{"formula": "PtRh₃B₂", "sg": "Pm", "xc": "DFT (r2SCAN)", "interband part of Im ε(ω) at a photon energy of 0.5 eV": 81, "interband part of Im ε(ω) at a photon energy of 0.75 eV": 57, "interband part of Im ε(ω) at a photon energy of 1 eV": 36, "interband part of Im ε(ω) at a photon energy of 1.25 eV": 29, "interband part of Im ε(ω) at a photon energy of 1.5 eV": 25, "interband part of Im ε(ω) at a photon energy of 2 eV": 19}
{"formula": "Fe₂NbTa₃", "sg": "P4/mmm", "xc": "r2SCAN + spin-orbit coupling", "magnetic anisotropy energy density [MJ/m³]": 3.30, "magnetic anisotropy energy (MAE) [meV per magnetic atom]": 0.97}
{"formula": "ZnTi₅", "sg": "P6̄2m", "xc": "DFT (r2SCAN)", "smallest titanium–titanium separation d_min [angstrom]": 2.75, "closest Ti–Zn contact distance [angstrom]": 2.81}
{"formula": "CuSrF₅", "sg": "C2/c", "xc": "r2SCAN shifted to the HSE06 gap", "index of refraction along b at a wavelength of 589 nm": 1.55, "refractive index at 589 nm normal to the bc plane": 1.61, "refractive index along the c axis at 589 nm": 1.77}
{"formula": "Zr₆O", "sg": "P3̄1m", "xc": "DFT (r2SCAN)", "orbital-resolved DOS at EF for Zr 4d (eV⁻¹ per Zr atom)": 0.59, "orbital-resolved DOS at EF for O 2p (eV⁻¹ per O atom)": 0.020}
{"formula": "CrZnP₂O₇", "sg": "P2₁/c", "xc": "r2SCAN+U", "electron effective mass m* [m_e]": 18.00}
{"formula": "Ni3Cu3In2", "sg": "Pmmm", "xc": "DFT (r2SCAN)", "atomic volume [Å^3/atom]": 13}
{"formula": "Ag₂SrF₈", "sg": "I422", "xc": "r2SCAN shifted to the HSE06 gap", "E_onset (direct absorption, α = 1/μm) [eV]": 3.91, "calculated onset energy in excess of the band gap Eg [eV]": 0.31, "E_onset (direct absorption, α = 10/μm) [eV]": 4.31, "coefficient of direct absorption for 589 nm light [per μm]": 0.00, "ideal solar cell efficiency for a 0.5 μm thick absorber with direct absorption only [%]": 0.1}